## gaseous ZrCl(OMe)3, name: chlorotrimethoxozirconium
r²SCAN-D4//ωB97X-D3(BJ) results
remark: not checked against measurements; the ion is at best metastable
vertical photodetachment energy of the anion: 1.42 eV

## gaseous CHCl, name: chloromethylene
PBE0-D3(BJ)//ωB97X-D3(BJ) results
remark: not checked against measurements
vertical photodetachment energy of the anion: 1.68 eV

## gaseous ZrCl(NH2), name: amidochlorozirconium
B2GP-PLYP-D3(BJ)//ωB97X-D3(BJ) results
remark: not checked against measurements
vertical photodetachment energy of the anion: 1.00 eV

## gaseous SiFCl3, name: trichlorofluorosilane
B2GP-PLYP-D3(BJ)//ωB97X-D3(BJ) results
remark: not checked against measurements
vertical photodetachment energy of the anion: 2.78 eV

## gaseous ZnEt2(OMe2), name: (dimethyl ether)diethylzinc
r²SCAN-D4//ωB97X-D3(BJ) results
remark: not checked against measurements; more diffuse functions might bind the anion more; the ion is at best metastable
vertical detachment energy of the anion (weakly bound fragments): 0.36 eV

## gaseous WCp(CO), name: carbonyl(cyclopentadienyl)tungsten
r²SCAN-D4//ωB97X-D3(BJ) results
remark: not checked against measurements; a ground state's spin is unsure; not a one-electron transition, so may not be a spectrum's first strong band; the ion may have a lower form
vertical photodetachment energy of the anion: 1.08 eV

## gaseous CF2ClBr, name: bromochlorodifluoromethane
CCSD(T)//ωB97X-D3(BJ) results
remark: not checked against measurements; spin-contaminated
vertical photodetachment energy of the anion: 2.86 eV

## gaseous Ir(C5Me5)(CO)2, name: dicarbonyl(pentamethylcyclopentadienyl)iridium
B2GP-PLYP-D3(BJ)//ωB97X-D3(BJ) results
remark: not checked against measurements; the ion is at best metastable
vertical photodetachment energy of the anion: 1.00 eV

## gaseous HfF2(NH3), name: amminedifluorohafnium
B2GP-PLYP-D3(BJ)//ωB97X-D3(BJ) results
remark: not checked against measurements
vertical detachment energy of the anion (weakly bound fragments): 1.33 eV

## gaseous C2F5CH=CH2, name: 3,3,4,4,4-pentafluoro-1-butene
ωB97M-V//ωB97X-D3(BJ) results
remark: not checked against measurements; the ion is at best metastable
vertical detachment energy of the anion (strongly elongated geometry): 2.10 eV

## gaseous RhI2, name: rhodium diiodide
ωB97M-V//ωB97X-D3(BJ) results
remark: not checked against measurements; probably a little low, as the bonds to iodine come out too short
vertical photodetachment energy of the anion: 3.73 eV

## gaseous Y(MeCp), name: (methylcyclopentadienyl)yttrium
ωB97M-V//ωB97X-D3(BJ) results
remark: not checked against measurements
vertical photodetachment energy of the anion: 0.28 eV

## gaseous AlF3(PMe3), name: trifluoro(trimethylphosphine)aluminium
ωB97M-V//ωB97X-D3(BJ) results
remark: not checked against measurements; the ion is at best metastable
vertical detachment energy of the anion (weakly bound fragments): 2.30 eV

## gaseous Si(CH2Ph)F3, name: (benzyl)trifluorosilane
r²SCAN-D4//ωB97X-D3(BJ) results
remark: not checked against measurements; the ion is at best metastable
vertical photodetachment energy of the anion: 1.59 eV

## gaseous CoCp2, name: bis(cyclopentadienyl)cobalt
PBE0-D3(BJ)//ωB97X-D3(BJ) results
remark: not checked against measurements
vertical photodetachment energy of the anion: 0.82 eV

## gaseous RuOBr, name: bromooxoruthenium
r²SCAN-D4//ωB97X-D3(BJ) results
remark: not checked against measurements; an electronic state is unsure
vertical photodetachment energy of the anion: 2.89 eV